Simulation summary

Calculations on BaPbTi2O6 (space group P4/mmm) (using the BaPbZr2O6 cell parameters) with DFT-r2SCAN yield a calculated direct band gap of 1.918 eV.